Simulation summary

At the ωB97X-D3(BJ) level, gaseous RhCp(vtms) (name: (cyclopentadienyl)(vinyltrimethylsilane)rhodium) shows a charge on the Rh atom from Hirshfeld population analysis (HPA) of 0.31 e, a Hirshfeld charge on the Cp ligand of -0.11 e and a Hirshfeld charge on the vinyltrimethylsilane ligand of -0.20 e.